{"formula": "monoclinic RhSnTe", "sg": "P21/c", "xc": "HSE06", "calculated minimum direct band gap [eV]": 0.698}
{"formula": "orthorhombic Pt2Ag5Au5", "sg": "Pmmm", "case": "+1% [010] uniaxial strain", "xc": "r2SCAN", "mean atomic volume [Å3/atom]": 17.0}
{"formula": "SrLa2Zn3Ag3", "sg": "P-62m", "xc": "PET-OMat-S (machine-learned potential)", "arithmetic mean of the Voigt and Reuss shear moduli [GPa]": 14.03, "modulus of elasticity (Hill average) [GPa]": 38.11, "C11 [GPa]": 82.11, "C12 [GPa]": 49.44, "C13 [GPa]": 36.19, "C33 [GPa]": 40.43}
{"formula": "hexagonal V2CS", "sg": "P63/mmc", "xc": "PET-MAD-S 1.6 (machine-learned potential)", "wavenumber of the lowest-lying optical phonon at the Brillouin zone centre (negative if imaginary) [cm-1]": 115.0}
{"formula": "tetragonal Cs3Ag2I", "sg": "P4/mmm", "xc": "r2SCAN", "mean atomic volume [Å3/atom]": 46.0}
{"formula": "orthorhombic CrFeH", "sg": "Pmma", "case": "biaxially strained by +1.5% in the (100) plane", "xc": "PET-MAD-S 1.6 (machine-learned potential)", "strain energy [meV per atom]": 4.767, "average in-plane stress (tensile positive) [GPa]": 6.527}
{"formula": "tetragonal IrCu2Ni", "sg": "I4/mmm", "case": "-2.4% biaxial strain in (100), no Poisson relaxation", "xc": "PBEsol", "total magnetic moment per atom [Bohr magnetons per atom]": 0.16}
{"formula": "HfNb2Si2C5", "sg": "P3m1", "xc": "vdW-DF2", "calculated band gap [eV]": 0.00}